Computed values

transition-state theory on r2SCAN+rVV10 (no better than guessing on published processes) gives the initial uptake of (cyclopentadienyl)tris(dimethylamido)hafnium after the inhibitor trichloro(propyl)silane (100 Pa; a full layer wherever it stays) on bare Cu(111) vs. a-SiO₂ (4.1 OH/nm²) (under 10 Pa of precursor) (remark: this method missed its lab check on sticking probabilities; first steps on ideal surfaces, not a film's selectivity; one patch of a glass that a learned potential made; the slab has a lower form; this approach missed its lab check on selectivity; uptake on Cu(111) is rough) a log10 of the ratio of the uptake rate on Cu(111) to that on SiO₂ at 150 °C of -6.4 and a log10 of the ratio of the uptake rate on Cu(111) to that on SiO₂ at 250 °C of -6.4.